DFT results

[SevenNet-l3i5 (machine-learned potential)] Ag-Au-Sn compound AgAuSn2 (space group Pnnm): AuSn–AgSn mixing energy (P63/mmc endmembers as reference) = -10.12 meV per atom